First-principles data

According to LAK on r2SCAN geometries, an O atom (bonded to 2 In and 1 Ga; 2.42 Å from the defect) at interstitial H (charge -1; as a hydroxyl; nearest metals Ga at 2.4 Å, Ga at 2.6 Å, In at 2.7 Å, Ga at 2.9 Å and In at 2.9 Å) in amorphous ternary oxide containing indium and gallium in a mole ratio of 1 to 2 (remark: such values missed their lab check; a learned potential made the glass; metals trap two of the electrons, and in HSE06 such forms are almost never as stable as charge +1; includes a lasting rearrangement of the glass) has a quadrupole coupling C_Q of ¹⁷O of 3.65 MHz. According to HSE06 on r2SCAN geometries, an O atom (bonded to 1 In and 2 Ga at 1.86 to 2.07 Å) in amorphous ternary oxide containing indium and gallium in a mole ratio of 1 to 5 (sample 4, generated by quenching, no defect introduced) (remark: such values missed their lab check; a learned potential made the glass) has a quadrupole coupling C_Q of ¹⁷O of 5.75 MHz. According to HSE06 on r2SCAN geometries, an O atom (bonded to 3 Ga at 1.82 to 1.92 Å) in amorphous InGaZnO_x (In/Ga/Zn molar ratio 1/4/1) (sample 4, generated by quenching, no defect introduced) (remark: such values missed their lab check; a learned potential made the glass) has a quadrupole coupling C_Q of ¹⁷O of 5.56 MHz. At the DFT (r2SCAN) level, an O atom (bonded to 2 In and 1 Ga; 3.43 Å from the defect) at an O vacancy (charge +2; the missing O was bonded to 3 Ga; nearest metals Ga at 2.2 Å, Ga at 2.5 Å, Ga at 2.6 Å, Ga at 2.8 Å and Ga at 3.1 Å) in amorphous In-Ga oxide (In:Ga = 2:1) (remark: such values missed their lab check; a learned potential made the glass; the structure isn't a minimum in HSE06) shows a quadrupole coupling C_Q of ¹⁷O of 4.89 MHz and a field-gradient asymmetry η of 0.27. According to LAK on r2SCAN geometries, an O atom (bonded to 2 Ga and 1 Zn; 3.28 Å from the defect) at an O vacancy holding two H (charge 0; as two H on metals; the missing O was bonded to 2 Ga and 1 Zn; nearest metals Ga at 1.7 Å, Zn at 1.8 Å, Ga at 2.1 Å, Ga at 3.0 Å and Ga at 3.3 Å) in amorphous Ga-Zn oxide (Ga:Zn = 2:1) (remark: such values missed their lab check; a learned potential made the glass) has a quadrupole coupling C_Q of ¹⁷O of -4.09 MHz. According to DFT (r2SCAN), an O atom (bonded to 3 Ga; 2.39 Å from the defect) at interstitial H (charge +1; as a hydroxyl; nearest metals Ga at 2.3 Å, Ga at 2.4 Å, Ga at 2.7 Å, Ga at 2.9 Å and Ga at 3.1 Å) in amorphous ternary oxide containing gallium and zinc in a mole ratio of 5 to 1 (remark: such values missed their lab check; a learned potential made the glass) has a quadrupole coupling C_Q of ¹⁷O of 5.95 MHz and a field-gradient asymmetry η of 0.31. At the LAK on r2SCAN geometries level, an O atom (bonded to 2 In and 1 Ga; 3.86 Å from the defect) at an O vacancy holding two H (charge 0; as two H on metals; the missing O was bonded to 1 In and 2 Ga; nearest metals Ga at 1.8 Å, In at 2.2 Å, Ga at 2.4 Å, Ga at 3.4 Å and Ga at 3.8 Å) in amorphous InGaZnO_x (In/Ga/Zn molar ratio 2/3/1) (remark: such values missed their lab check; a learned potential made the glass) shows a quadrupole coupling C_Q of ¹⁷O of 4.60 MHz. According to DFT (r2SCAN), an O atom (neighbours Ga at 1.88 Å (which has 3 O), Zn at 1.93 Å (4 O), Zn at 1.95 Å (4 O), In at 2.29 Å (6 O); 2.81 Å from the defect) at an O vacancy holding two H (charge 0; as two H on metals; the missing O was bonded to 1 In and 2 Ga; nearest metals Ga at 2.1 Å, In at 2.1 Å, Ga at 2.4 Å, Ga at 3.2 Å and In at 3.7 Å) in amorphous InGaZnO_x (In/Ga/Zn molar ratio 3/2/1) (remark: such values missed their lab check; a learned potential made the glass) has a quadrupole coupling C_Q of ¹⁷O of -1.18 MHz and a field-gradient asymmetry η of 0.35.